At the r2SCAN+rVV10 level, CuSb3 (R-3m, No. 166) shows a formation energy of 0.1 eV/atom.